Within r²SCAN+SOC, electrons in NH4In(HPO3)2 (P63mc) is found to have a Seebeck coefficient at 900 K (doping 1e+18 per cm³) of -624 μV/K, a Seebeck coefficient at 900 K (doping 1e+19 per cm³) of -426 μV/K, a Seebeck coefficient at 900 K (doping 1e+20 per cm³) of -235 μV/K and a Seebeck coefficient at 900 K (doping 1e+21 per cm³) of -73 μV/K.

Within r²SCAN+SOC, hole carriers in Bi2TeO6 (P21/c) (remark: The holes are so heavy that they may hop rather than move in bands, which the calculation assumes) is found to have a Seebeck coefficient at 900 K (doping 1e+18 per cm³) of 887 μV/K, a Seebeck coefficient at 900 K (doping 1e+19 per cm³) of 689 μV/K, a Seebeck coefficient at 900 K (doping 1e+20 per cm³) of 490 μV/K and a Seebeck coefficient at 900 K (doping 1e+21 per cm³) of 292 μV/K.

Hole carriers in Zn3GaRhO6 (zinc gallium rhodium oxide) (R3m) was studied in r²SCAN+SOC (remark: The undoped crystal's own electrons and holes change the coefficient by 10 μV/K or more up to 10¹⁸ per cm³ at 600 K and up to 10¹⁹ at 900 K, and the second set's often at heavier doping and lower temperature too. Those values, of which some even have their sign reversed, hang on the gap, and on giving electrons and holes the same relaxation time. r2SCAN usually makes a gap too narrow. HSE06 gives these bands a gap of 2.30 eV; The holes are so heavy that they may hop rather than move in bands, which the calculation assumes), where its Seebeck coefficient at 900 K (doping 1e+18 per cm³) equals -322 μV/K, its Seebeck coefficient at 900 K (doping 1e+19 per cm³) equals 474 μV/K, its Seebeck coefficient at 900 K (doping 1e+20 per cm³) equals 390 μV/K and its Seebeck coefficient at 900 K (doping 1e+21 per cm³) equals 186 μV/K.

Hole carriers in BaIn2O4 (barium indium oxide) (Pnma) was studied in r²SCAN+SOC (remark: The holes are so heavy that they may hop rather than move in bands, which the calculation assumes), where its Seebeck coefficient at 900 K (doping 1e+18 per cm³) equals 874 μV/K, its Seebeck coefficient at 900 K (doping 1e+19 per cm³) equals 675 μV/K, its Seebeck coefficient at 900 K (doping 1e+20 per cm³) equals 477 μV/K and its Seebeck coefficient at 900 K (doping 1e+21 per cm³) equals 279 μV/K.

Within r²SCAN+SOC, holes in CdSbP (C2) (remark: The undoped crystal's own electrons and holes change the coefficient by 10 μV/K or more up to 10¹⁸ per cm³ at 600 K and up to 10¹⁹ at 900 K, and the second set's often at heavier doping and lower temperature too. Those values hang on the gap, and on giving electrons and holes the same relaxation time. r2SCAN usually makes a gap too narrow. HSE06 gives these bands a gap of 0.69 eV) is found to have a Seebeck coefficient at 900 K (doping 1e+18 per cm³) of 69 μV/K, a Seebeck coefficient at 900 K (doping 1e+19 per cm³) of 353 μV/K, a Seebeck coefficient at 900 K (doping 1e+20 per cm³) of 254 μV/K and a Seebeck coefficient at 900 K (doping 1e+21 per cm³) of 101 μV/K.

Holes in ScAuSi (P-6m2) was studied in HSE06+SOC, where its Seebeck coefficient at 900 K (doping 1e+18 per cm³) equals 5 μV/K, its Seebeck coefficient at 900 K (doping 1e+19 per cm³) equals 5 μV/K, its Seebeck coefficient at 900 K (doping 1e+20 per cm³) equals 10 μV/K and its Seebeck coefficient at 900 K (doping 1e+21 per cm³) equals 22 μV/K.

Within HSE06+SOC, hole carriers in tristrontium dibismuthide (R-3) is found to have a Seebeck coefficient at 900 K (doping 1e+18 per cm³) of 94 μV/K, a Seebeck coefficient at 900 K (doping 1e+19 per cm³) of 159 μV/K and a Seebeck coefficient at 900 K (doping 1e+20 per cm³) of 125 μV/K.

Hole carriers in copper aluminum ditelluride (Pm) was studied in r²SCAN+SOC (remark: The undoped crystal's own electrons and holes change the coefficient by 10 μV/K or more up to 10¹⁸ per cm³ at 900 K, and the second set's often at heavier doping and lower temperature too. Those values hang on the gap, and on giving electrons and holes the same relaxation time. r2SCAN usually makes a gap too narrow. HSE06 gives these bands a gap of 1.30 eV), where its Seebeck coefficient at 900 K (doping 1e+18 per cm³) equals 558 μV/K, its Seebeck coefficient at 900 K (doping 1e+19 per cm³) equals 432 μV/K, its Seebeck coefficient at 900 K (doping 1e+20 per cm³) equals 252 μV/K and its Seebeck coefficient at 900 K (doping 1e+21 per cm³) equals 124 μV/K.

Electron carriers in Dy2NiAs2 (dysprosium nickel arsenide) (P63/mmc) was studied in r²SCAN+SOC (remark: The undoped crystal's own electrons and holes change the coefficient by 10 μV/K or more up to 10²¹ per cm³ at 300 K, up to 10²¹ at 600 K and up to 10²¹ at 900 K, and the second set's often at heavier doping and lower temperature too. Those values hang on the overlap, and on giving electrons and holes the same relaxation time. r2SCAN can close a real gap. In the DFT code and without spin-orbit coupling, HSE06 gives these bands no gap), where its Seebeck coefficient at 900 K (doping 1e+18 per cm³) equals -24 μV/K, its Seebeck coefficient at 900 K (doping 1e+19 per cm³) equals -24 μV/K, its Seebeck coefficient at 900 K (doping 1e+20 per cm³) equals -25 μV/K and its Seebeck coefficient at 900 K (doping 1e+21 per cm³) equals -34 μV/K.

Within r²SCAN+SOC, electron carriers in 2H-YCuO2 is found to have a Seebeck coefficient at 900 K (doping 1e+18 per cm³) of -736 μV/K, a Seebeck coefficient at 900 K (doping 1e+19 per cm³) of -538 μV/K, a Seebeck coefficient at 900 K (doping 1e+20 per cm³) of -342 μV/K and a Seebeck coefficient at 900 K (doping 1e+21 per cm³) of -162 μV/K.

Within r²SCAN+SOC, hole carriers in La2W2O9 (lanthanum tungsten oxide) (P-1) is found to have a Seebeck coefficient at 900 K (doping 1e+18 per cm³) of 762 μV/K, a Seebeck coefficient at 900 K (doping 1e+19 per cm³) of 564 μV/K, a Seebeck coefficient at 900 K (doping 1e+20 per cm³) of 365 μV/K and a Seebeck coefficient at 900 K (doping 1e+21 per cm³) of 169 μV/K.

Within HSE06, holes in ErAs (Fm-3m) is found to have a Seebeck coefficient at 900 K (doping 1e+18 per cm³) of -14 μV/K, a Seebeck coefficient at 900 K (doping 1e+19 per cm³) of -14 μV/K, a Seebeck coefficient at 900 K (doping 1e+20 per cm³) of -10 μV/K and a Seebeck coefficient at 900 K (doping 1e+21 per cm³) of 32 μV/K.

Within r²SCAN+SOC, hole carriers in barium hexafluorogermanate (R-3m) is found to have a Seebeck coefficient at 900 K (doping 1e+18 per cm³) of 795 μV/K, a Seebeck coefficient at 900 K (doping 1e+19 per cm³) of 596 μV/K, a Seebeck coefficient at 900 K (doping 1e+20 per cm³) of 399 μV/K and a Seebeck coefficient at 900 K (doping 1e+21 per cm³) of 204 μV/K.

Within HSE06+SOC, electron carriers in Sr3Ga2O6 (strontium gallium oxide) (I4/mmm) is found to have a Seebeck coefficient at 900 K (doping 1e+18 per cm³) of -540 μV/K, a Seebeck coefficient at 900 K (doping 1e+19 per cm³) of -343 μV/K and a Seebeck coefficient at 900 K (doping 1e+20 per cm³) of -161 μV/K.

Hole carriers in CuAlSiSe4 (I-4) was studied in HSE06+SOC, where its Seebeck coefficient at 900 K (doping 1e+18 per cm³) equals 809 μV/K, its Seebeck coefficient at 900 K (doping 1e+19 per cm³) equals 610 μV/K, its Seebeck coefficient at 900 K (doping 1e+20 per cm³) equals 412 μV/K and its Seebeck coefficient at 900 K (doping 1e+21 per cm³) equals 215 μV/K.

Electron carriers in SrPdF6 (strontium palladium fluoride) (R-3) was studied in r²SCAN+SOC (remark: The electrons are so heavy that they may hop rather than move in bands, which the calculation assumes), where its Seebeck coefficient at 900 K (doping 1e+18 per cm³) equals -864 μV/K, its Seebeck coefficient at 900 K (doping 1e+19 per cm³) equals -666 μV/K, its Seebeck coefficient at 900 K (doping 1e+20 per cm³) equals -467 μV/K and its Seebeck coefficient at 900 K (doping 1e+21 per cm³) equals -268 μV/K.

Within HSE06+SOC, hole carriers in ordered W0.5Mo0.5S2 (Cmm2) is found to have a Seebeck coefficient at 900 K (doping 1e+18 per cm³) of 596 μV/K, a Seebeck coefficient at 900 K (doping 1e+19 per cm³) of 399 μV/K, a Seebeck coefficient at 900 K (doping 1e+20 per cm³) of 210 μV/K and a Seebeck coefficient at 900 K (doping 1e+21 per cm³) of 89 μV/K.

Within r²SCAN+SOC, holes in BaLaCuTe2Se (Cmcm) (remark: The undoped crystal's own electrons and holes change the coefficient by 10 μV/K or more up to 10¹⁸ per cm³ at 900 K, and the second set's often at heavier doping and lower temperature too. Those values hang on the gap, and on giving electrons and holes the same relaxation time. r2SCAN usually makes a gap too narrow. HSE06 gives these bands a gap of 1.22 eV) is found to have a Seebeck coefficient at 900 K (doping 1e+18 per cm³) of 508 μV/K, a Seebeck coefficient at 900 K (doping 1e+19 per cm³) of 458 μV/K, a Seebeck coefficient at 900 K (doping 1e+20 per cm³) of 269 μV/K and a Seebeck coefficient at 900 K (doping 1e+21 per cm³) of 113 μV/K.

Within r²SCAN+SOC, electrons in Ba4SrSn5O15 (P4/mmm) is found to have a Seebeck coefficient at 900 K (doping 1e+18 per cm³) of -431 μV/K, a Seebeck coefficient at 900 K (doping 1e+19 per cm³) of -238 μV/K and a Seebeck coefficient at 900 K (doping 1e+20 per cm³) of -79 μV/K.

Within HSE06+SOC, electron carriers in calcium cyanamide (R-3m) is found to have a Seebeck coefficient at 900 K (doping 1e+18 per cm³) of -581 μV/K, a Seebeck coefficient at 900 K (doping 1e+19 per cm³) of -384 μV/K, a Seebeck coefficient at 900 K (doping 1e+20 per cm³) of -199 μV/K and a Seebeck coefficient at 900 K (doping 1e+21 per cm³) of -100 μV/K.

Electrons in antifluorite Rb2Te (Fm-3m) was studied in r²SCAN+SOC, where its Seebeck coefficient at 900 K (doping 1e+18 per cm³) equals -490 μV/K, its Seebeck coefficient at 900 K (doping 1e+19 per cm³) equals -295 μV/K and its Seebeck coefficient at 900 K (doping 1e+20 per cm³) equals -123 μV/K.

Holes in Ag2In2Te3Se (C2) was studied in r²SCAN+SOC (remark: The undoped crystal's own electrons and holes change the coefficient by 10 μV/K or more up to 10¹⁸ per cm³ at 600 K and up to 10¹⁹ at 900 K, and the second set's often at heavier doping and lower temperature too. Those values, of which some even have their sign reversed, hang on the gap, and on giving electrons and holes the same relaxation time. r2SCAN usually makes a gap too narrow. HSE06 gives these bands a gap of 0.79 eV), where its Seebeck coefficient at 900 K (doping 1e+18 per cm³) equals -106 μV/K, its Seebeck coefficient at 900 K (doping 1e+19 per cm³) equals 336 μV/K, its Seebeck coefficient at 900 K (doping 1e+20 per cm³) equals 245 μV/K and its Seebeck coefficient at 900 K (doping 1e+21 per cm³) equals 102 μV/K.

Electron carriers in bismuth disulfide (C2/m) was studied in HSE06+SOC, where its Seebeck coefficient at 900 K (doping 1e+18 per cm³) equals -646 μV/K, its Seebeck coefficient at 900 K (doping 1e+19 per cm³) equals -450 μV/K, its Seebeck coefficient at 900 K (doping 1e+20 per cm³) equals -254 μV/K and its Seebeck coefficient at 900 K (doping 1e+21 per cm³) equals -83 μV/K.

Within r²SCAN+SOC, electron carriers in NaBaPdH3 (sodium barium palladium hydride) (P63/mmc) is found to have a Seebeck coefficient at 900 K (doping 1e+18 per cm³) of -763 μV/K, a Seebeck coefficient at 900 K (doping 1e+19 per cm³) of -565 μV/K, a Seebeck coefficient at 900 K (doping 1e+20 per cm³) of -367 μV/K and a Seebeck coefficient at 900 K (doping 1e+21 per cm³) of -176 μV/K.